{"compound": "zinc-blende InP", "space_group": "F-43m", "system": "phosphorus-site antimony, charge state q = 0", "method": "PBEsol", "distance between Sb and its 4 nearest In neighbours [Å]": 2.75, "spring constant along the Sb–In axis for each of the 4 nearest In atoms [eV/Å²]": 6.1}
{"compound": "gas-phase dissociation Ru(NMe2)3⁺ → Ru(NMe2)2⁺ + NMe2", "method": "ωB97M-V//ωB97X-D3(BJ)", "remark": "not checked against measurements", "dissociation energy D_0 [eV]": 2.90}
{"compound": "cyclo[C(CH2CH3)(O)CHCHCHCH]* → cyclo[C(CH2CH3)(O)CCHCHCH]* + H* on Ru(10-15)", "method": "RPBE//rev-vdW-DF2", "activation barrier relative to the adsorbed reactant [eV]": 0.90}
{"compound": "reaction AlH3(N(CH3)3)* → AlH3* + N(CH3)3* on Al-terminated θ-CuAl2(001) precovered with 15.7 Al per nm²", "system": "cell cross-section 1.46 nm^2", "method": "rev-vdW-DF2", "remark": "this method missed its lab check on clean surfaces' barriers; the barrier may be too high, as the path starts above the reactants' lowest state; only an estimate, as no saddle converged", "activation barrier relative to the adsorbed reactant [eV]": 0.79, "E_TS − E(gas-phase reactant) [eV]": -0.31, "TS energy shift, covered minus clean surface, gas-referenced [eV]": 0.62}
{"compound": "H-terminated Si(111) (one H per surface Si atom)", "system": "etch step (*Si)Si(OH)3 + H2O(g) → *SiH + Si(OH)4(g) (H2O breaking the last Si-Si back bond; once the site has reacted with 2 H2O), supercell cross-section 1.15 nm²", "method": "r2SCAN+rVV10", "remark": "this method missed its lab check on barriers; may include the relief of strain in an etched pit", "transition-state energy relative to the adsorbed products [eV]": 2.72}
{"compound": "acid–base equilibrium [Cu(H2O)6]²⁺ ⇌ H⁺ + [Cu(OH)(H2O)5]⁺ in aqueous medium", "method": "PBE0-D3(BJ)/SMD//B3LYP-D4 with no outer waters and a literature proton hydration energy", "remark": "the same calculation in ωB97M-V/SMD missed its lab check; the method's mean absolute error on like measurements is 4.1 log units", "acid dissociation exponent at 25 °C": 5.7}
{"compound": "β-Si3N4", "system": "nitrogen-site germanium, defect charge +1, at the N position coordinated by 3 silicon atoms at 1.73 Å", "method": "r2SCAN", "remark": "such values missed their lab check; the frozen core may make Si's shifts 10 to 20% too large", "initial-state E_B(defective) − E_B(pristine) for Si 2p, averaged over 3 atoms 2.2 Å from the defect center [eV]": 0.01, "initial-state E_B(defective) − E_B(pristine) for Si 2p, averaged over 3 atoms 3.1 Å from the defect center [eV]": 0.93, "initial-state E_B(defective) − E_B(pristine) for Si 2p, averaged over 3 atoms 3.7 Å from the defect center [eV]": 0.64}
{"compound": "C8H5O4 monoanion in an aqueous medium", "system": "singlet, protonated at carboxyl O; ligand, in any protonation state: phthalate", "method": "B3LYP-D4/C-PCM with no outer waters", "d(O–H) of the most positively charged hydrogen [Å]": 0.976, "vibrational ZPE [kJ/mol]": 306.9}
{"compound": "free pair of neutral barium and hafnium atoms", "system": "classical trajectories on the repulsive branch of the lowest potential curve found, Ba impinging on stationary Hf, laboratory impact energy", "method": "scalar-relativistic r2SCAN", "remark": "not checked against measurements", "S_n at 177 eV [eV Å²]": 506, "S_n at 531 eV [eV Å²]": 974, "S_n at 1769 eV [eV Å²]": 1850, "S_n at 5308 eV [eV Å²]": 3120}
{"compound": "amorphous oxide with a metal composition of In:Ga:Zn = 1:3:2", "system": "O atom (bonded to 1 In and 2 Ga; 2.89 Å from the defect) at an O vacancy holding one H (charge -1; as H on metal; the missing O was bonded to 3 Ga; nearest metals Ga at 1.4 Å, In at 2.1 Å, Zn at 2.4 Å, Ga at 3.3 Å and Ga at 3.4 Å)", "method": "r2SCAN", "remark": "not checked against measurements; a learned potential made the glass; metals trap two of the electrons, and in HSE06 such forms are almost never as stable as charge +1; without the cell's charged background, about 0.2 eV higher per unit of positive charge; with the core hole its sign may differ", "O 1s binding energy shift in the initial-state approximation, relative to the O mean in the pristine film [eV]": -0.05, "O 1s BE shift (initial state only, same atom, defective minus pristine) [eV]": -0.29}
{"compound": "an isolated pair of neutral Mo and Ta atoms", "system": "lowest electronic state found, spin-unrestricted", "method": "scalar-relativistic r2SCAN", "⟨S^2⟩ at 0.35 Å separation": 0.77, "⟨S^2⟩ at 0.4 Å separation": 3.76, "⟨S^2⟩ at 0.45 Å separation": 0.75, "⟨S^2⟩ at 0.5 Å separation": 0.75, "⟨S^2⟩ at 0.6 Å separation": 0.75, "⟨S^2⟩ at 0.7 Å separation": 0.75}
{"compound": "V_O near the SiO2/Si0.75Ge0.25(001) interface, Si0.75Ge0.25 strained to Si", "system": "0.9 Å into the Si0.75Ge0.25 from interface 1, total charge 0, reaction: Si-Si + H2O → Si-OH + H-Si", "method": "r2SCAN", "remark": "one path at one site in one model; not checked against measurements", "formation energy of the initial state from the neutral site and gas-phase H2O [eV]": -0.24, "relative energy of the transition state (zero: separated neutral site and H2O gas molecule) [eV]": 0.73, "relative energy of the final state (zero: separated neutral site and H2O gas molecule) [eV]": -0.90}
{"compound": "LiNbO3-type LiTaO3", "system": "interstitial silicon atom, dopant-favourable growth limit, μ_Si − μ_Si(elemental) = -0.76 eV", "method": "r2SCAN with HSE06 band edges", "remark": "a lower state may be missing; not checked against measurements", "E_f(q = +2, E_F = E_VBM) [eV]": -5.38}
{"compound": "(benzene)(1,3-cyclohexadiene)ruthenium adsorbed on dried amorphous SiO2, with strained, exposed Si and 1.4 free OH per nm²", "system": "adsorbed without dissociation, 0.69/nm²", "method": "rev-vdW-DF2//r2SCAN+rVV10", "remark": "the same calculation in r2SCAN+rVV10 missed its lab check; one small patch, and a learned potential made the glass; the surface is metastable, as it has a lower form", "adsorption energy, defined as E(adsorbate/surface) − E(surface) − E(free adsorbate) [eV]": -0.92}
{"compound": "Ga dangling bond with two As and one O back-bond near the Al2O3/Ga-terminated GaAs(001) interface", "system": "0.8 Å into the GaAs from interface 1, the upper cation-terminated (001) face of GaAs against Al2O3, total charge 0, reaction: Ga-H + HF → Ga-F + H2", "method": "HISS", "remark": "one path at one site in one model; the products have a lower arrangement; not checked against measurements", "relative energy of the final state (zero = neutral passivated site alone + HF gas) [eV]": -0.40}
{"compound": "H2 adsorbed on Ni/Si-terminated NiSi(111) precovered with 10.4 Si per nm²", "system": "1.16 nm² cell", "method": "rev-vdW-DF2", "H–H bond length in the adsorbate [Å]": 0.75}
{"compound": "bare (110) face of tungsten", "system": "reaction Mo(NtBu)2(NMe2)2 → Mo(NtBu)2(NMe2)* + NMe2* (Mo(NtBu)2(NMe2)2 = bis(tert-butylimido)bis(dimethylamido)molybdenum) at a full inhibitor layer of (dimethylamino)trimethylsilane (bound by SiMe3(NMe2) → SiC5H14N* + ½ H2; 2.0 per nm²), supercell area 1.48 nm², p_gas = 10 Pa", "method": "transition-state theory on optB88-vdW//r2SCAN+rVV10", "remark": "not checked against measurements; a product has no bond to the surface, and might desorb; an unconfirmed saddle; its electronic state is in doubt; the inhibitors move aside, over an unknown barrier; with estimated vibrations", "lg(r_net / s⁻¹) per site, competing pathways excluded, T = 150 °C": -25.4, "lg(r_net / s⁻¹) per site, competing pathways excluded, T = 250 °C": -21.8, "lg(r_net / s⁻¹) per site, competing pathways excluded, T = 350 °C": -19.5}
{"compound": "the gas-phase reaction AlMe2(StBu) → AlMe2(SH) + Me2C=CH2", "method": "PBE0-D3(BJ)", "remark": "not checked against measurements", "ΔrH(298 K) [kJ/mol]": 71.2, "ΔS_rxn at 298 K and 1 bar [J/(mol K)]": 185}
{"compound": "MgIr3Si7", "space_group": "R-3c", "system": "DFT-r2SCAN optimised crystal structure", "method": "LAK", "Sharvin conductance per unit area through the (0001) plane [×10¹⁵ S/m²]": 0.275, "Sharvin conductance per unit area through the (10-10) plane [×10¹⁵ S/m²]": 0.283, "Sharvin conductance per unit area through the (11-20) plane [×10¹⁵ S/m²]": 0.283, "Sharvin conductance per unit area through the (10-11) plane [×10¹⁵ S/m²]": 0.288}
{"compound": "Co_ad on free-standing ML phosphorene", "method": "HSE06", "remark": "the same atoms are lower as another defect; such values missed their lab check", "donor level (+1/0) above E_v [eV]": 0.89, "donor level (+1/0) below E_c [eV]": 0.71, "absolute (+1/0) transition level (vacuum level = 0) [eV]": -4.57, "acceptor level (0/-1) above E_v [eV]": 1.62, "acceptor level (0/-1) below E_c [eV]": -0.02, "absolute (0/-1) transition level (vacuum level = 0) [eV]": -3.84}
{"compound": "a-Ta45Si30N25", "system": "static configuration from a melt quench", "method": "r2SCAN + Kubo-Greenwood on PBEsol geometries", "remark": "this method missed its lab check on glasses; a learned potential made the glass", "residual electrical resistivity ρ_res [μΩ-cm]": 228}
{"compound": "a-InGaZnO4 (cooling rate 3 K/ps)", "system": "In atom (bonded to 5 O; 3.69 Å from the defect) at interstitial H (charge +1; as a hydroxyl; nearest metals Zn at 2.5 Å, Zn at 2.6 Å, In at 2.7 Å, Zn at 2.9 Å and Zn at 3.0 Å)", "method": "r2SCAN", "remark": "such values missed their lab check, which had only other elements; a learned potential made the glass", "nuclear quadrupole interaction constant C_Q(¹¹⁵In) [MHz]": 227, "electric field gradient asymmetry parameter": 0.79}
{"compound": "B1 MgO", "system": "magnesium-site sodium, ground-state configuration in each charge state", "method": "r2SCAN", "remark": "not checked against measurements", "isotropic elastic dipole in charge state -1 with the Fermi level at the VBM (positive for lattice expansion) [eV]": 5.5}
{"compound": "freestanding (-111)-oriented monoclinic HfO2 (P21/c) thin film with a thickness of 6 cation layers", "system": "bare, doped with 1 Ce for Hf per 44 Å² cell, dopants in the outermost cation layer", "method": "PBEsol on r2SCAN+rVV10 geometries", "remark": "the same calculation in r2SCAN+rVV10 missed its lab check", "segregation energy from the film's middle (negative if favorable) [eV per Ce]": -1.092}